bimolecular gas-phase abstraction step F + Sn(CH₃)₄ → Sn(CH₂)(CH₃)₃ + HF; collision theory for hard spheres 5 Å across (remark: not checked against measurements; no saddle was found, and the real rate may be far lower); common logarithm of an upper bound on the second-order rate coefficient in cm³ molecule⁻¹ s⁻¹ at 100 °C in the infinite-pressure limit -9.3; common logarithm of an upper bound on the second-order rate coefficient in cm³ molecule⁻¹ s⁻¹ at 200 °C in the infinite-pressure limit -9.2; common logarithm of an upper bound on the second-order rate coefficient in cm³ molecule⁻¹ s⁻¹ at 300 °C in the infinite-pressure limit -9.2; common logarithm of an upper bound on the second-order rate coefficient in cm³ molecule⁻¹ s⁻¹ at 400 °C in the infinite-pressure limit -9.1